DFT results

La3NiInS7 (#173) / r²SCAN / mean linear expansion coefficient α at 1000 K 9.9 ×10⁻⁶ K⁻¹ / mean linear expansion coefficient α at 1300 K 10.0 ×10⁻⁶ K⁻¹